With PBEsol, we obtain for the tetragonal Sc5Cu4Al (101) surface [P4/mmm] (thickness t = 12.6 Å) a calculated band gap Eg of 0.00 eV.

With CAM-B3LYP, we obtain for triclinic KRb3Al4As4O2 [P1] a calculated band gap Eg of 5.20 eV.

Calculations on the tetragonal CaLa4Zn5 (110) surface [P4/mmm] (thickness t = 10.4 Å) with vdW-DF2 yield a calculated band gap Eg of 0.00 eV.

Calculations on the cubic CaInF6 (001) surface [Fm-3m] (thickness t = 8.6 Å) with LDA yield a calculated band gap Eg of 0.00 eV.

With LDA (VWN), we obtain for Zr4Ru [R-3m] a calculated band gap Eg of 0.00 eV.

With HISS, we obtain for monoclinic SrPdGa2Si [C2] a calculated band gap Eg of 0.00 eV.

Calculations on a sheet of gray As [R-3m] (1 layer) with HSEsol yield a calculated band gap Eg of 2.29 eV. In the lab, bulk As (amorphous) shows a band gap of 1.18 eV (300 K).

Calculations on the tetragonal LaCoSi3 (100) surface [I4mm] (thickness t = 8.3 Å) with MVS yield a calculated band gap Eg of 0.00 eV.

With PBEsol, we obtain for the monoclinic Sc3AsTe3 (010) surface [P2_1/m] (thickness t = 7.9 Å) a calculated band gap Eg of 0.44 eV.

Calculations on the monoclinic CsCaMnCl6 (100) surface [C2] (thickness t = 3.5 Å) with HSE06 yield a calculated band gap Eg of 2.32 eV.

With r2SCAN, we obtain for inverse trirutile Cr2WO6 [P42/mnm] (remark: not the ground state) a calculated band gap Eg of 0.69 eV.

With HSE06, we obtain for the trigonal Cr2Mn (11-20) surface [P-3m1] (thickness t = 9.8 Å) a calculated band gap Eg of 0.00 eV.

With HSE06, we obtain for the trigonal BaBi2O6 (10-11) surface [P-31m] (thickness t = 14.8 Å) a calculated band gap Eg of 2.72 eV. Experimentally, bulk BaBi2O6 (P-31m) has an optical gap of 2.6 eV (diffuse reflectance).

With LDA, we obtain for orthorhombic La4Zn4Si3Ge [Imm2] a calculated band gap Eg of 0.00 eV.

Calculations on the tetragonal ScCo4Sn2Ge4 (100) surface [I-42m] (thickness t = 9.7 Å) with HSE06 yield a calculated band gap Eg of 0.00 eV.

Calculations on the hexagonal Zr3CuAl3Si2 (10-10) surface [P-62m] (thickness t = 5.8 Å) with HSE06 yield a calculated band gap Eg of 0.00 eV.

Calculations on the trigonal Mo3RuCo2Si3 (11-20) surface [P3m1] (thickness t = 5.9 Å) with HSEsol yield a calculated band gap Eg of 0.00 eV.

Calculations on MgHgZn2Te4 [I-42m] with r2SCAN yield a calculated band gap Eg of 1.42 eV.

With HSE06, we obtain for monoclinic Ta2RuSi2 [C2/m] a calculated band gap Eg of 0.00 eV.

Calculations on rhombohedral VTa2NbC4 [R3m] with PBEsol yield a calculated band gap Eg of 0.00 eV.

With HSE06, we obtain for the (100) surface of CaPdPtGe2 [I-4m2] (4.3 Å film) a calculated band gap Eg of 0.00 eV.

With B3LYP, we obtain for orthorhombic Na2HgGeS4 [Fmm2] a calculated band gap Eg of 2.57 eV.

With r2SCAN+SOC, we obtain for rhombohedral CsICl6 [R-3m] a calculated band gap Eg of 2.19 eV.

Calculations on tetragonal ScAsS4 [I-4] with r2SCAN yield a calculated band gap Eg of 1.55 eV.